compound, space group, theory, bulk modulus [GPa]
InCu2Yb2, P4/mbm, r2SCAN meta-GGA, 61
AlY4Si3, Pmm2, r2SCAN meta-GGA, 86
RuAg2BaF8, P2/m, r2SCAN meta-GGA, 42
AgPd5S, P4/mmm, r2SCAN meta-GGA, 155
nickel monoboride, I41/amd, r2SCAN meta-GGA, 277
platinum dibismuthide, Pbca, r²SCAN+rVV10, 96
MnNi5As, P4/mmm, r2SCAN meta-GGA, 172
ScAgTe2O8, Cmmm, r2SCAN meta-GGA, 148
ReTl2F6, P-3m1, r2SCAN meta-GGA, 34
SrBr2·H2O, Pnma, r2SCAN meta-GGA, 29
C28H26Mn2N4O10, P-1, r²SCAN+rVV10, 22
RuBiBaO6, P312, r2SCAN meta-GGA, 86